Simulation summary

1. diffusion of the pair of substitutional W and a vacancy on Ti sites along the (131) twin boundary in C54 TiSi2, a, b, c in order of increasing length: PBEsol (remark: not checked against measurements) segregation energy from the same defect in bulk TiSi2 (negative if bound) -1.04 eV